The vacancy–F complex (V_O–F_O) in monoclinic HfO2 (#14) (charge +1, on the O site with 4 Hf at 2.14 to 2.25 Å and the O site with 3 Hf at 2.04 to 2.14 Å, atom: Hf with 5 O at 2.04 to 2.19 Å and 1 F at 2.15 Å, 2.1 Å from the defect) was studied in HSE06 ΔSCF on r²SCAN geometries (remark: such values missed their lab check, which had only other elements; the frozen core may make Hf's shifts 10 to 20% too large), where its ΔBE(Hf 4f) vs. defect-free bulk equals -0.12 eV.
A Hf atom (bonded to 1 H at 2.00 Å and 7 O at 2.06 to 2.31 Å; bonded to the added H; 4.1 Å into the monoclinic HfO2 from the interface) at interstitial H (charge -1; 4.5 Å into the monoclinic HfO2 from the interface) in a stack of m-HfO2(001) on a-SiO2 was studied in HSE06 ΔSCF (remark: atoms' shifts narrowly missed their lab check; one small model of the interface; the frozen core made Hf's shifts 21% too large in test molecules), where its Hf 4f chemical shift relative to the same atom in the absence of the defect equals -0.53 eV.